Simulation summary

Formula	Space group	Functional	Remark	ΔE_f [eV atom⁻¹]
WMo2	Fd-3m	SevenNet-l3i5 (machine-learned potential)	-	0.2
CsPbSbBr6	No. 149	MACE-MPA-0 (machine-learned potential)	-	-1.2
rhombohedral ZnIn2S4	R3m	r2SCAN+D3(BJ)	-	-0.8
ZrFeIrIn	No. 216	RPA@r2SCAN	-	-0.4
Ca2CdTe2S	No. 71	r2SCAN	-	-1.5
Rh3CuAl2	No. 123	MACE-MPA-0 (machine-learned potential)	-	-0.7
Au2InSnSb2	R3m	OFR2	doubtful: it relaxed to a cell whose proportions differ from the given one's by over 8%	0.0
NbPd6Sn	No. 123	r2SCAN	-	-0.5
Hf2ZnN	No. 194	r2SCAN	-	-1.0
CaPt5Bi6	No. 155	r2SCAN	-	-0.2
Hf2ZrS2Te4	No. 12	r2SCAN	doubtful: it includes the strain energy of another functional's geometry	-1.3
AgBSe2	No. 12	rev-vdW-DF2	doubtful: it includes the strain energy of another functional's geometry	-0.1
ScPt2Ag	No. 123	r2SCAN+SOC	-	-0.8
GeZr4S3Se7	No. 156	SevenNet-l3i5+D3(BJ) (machine-learned potential)	-	-1.2
TaMo2	P4/nmm	PBEsol	-	-0.1
HfTiAg	No. 129	MACE-MPA-0 (machine-learned potential)	-	0.0